{"compound": "Si₂GeC", "space_group": "P4̄m2", "method": "GFN1-xTB (tight binding)", "DOS near E_F (about ±0.4 eV) [states/eV per atom]": 0.112, "Hill shear modulus [GPa]": 65.97, "E_Hill [GPa]": 168.4, "VRH Poisson's ratio": 0.276, "v_L (polycrystal) [km/s]": 7.715, "aggregate shear-wave velocity V_S [km/s]": 4.290}
{"compound": "Ba₃HfNb₂O₉", "space_group": "P4/mmm", "system": "neutral missing O atom (v_O) (site 4 of 4), supercell of 30 atoms", "method": "DFT (PBEsol)", "DOS near E_F (about ±0.4 eV) [states/eV per atom]": 0.317}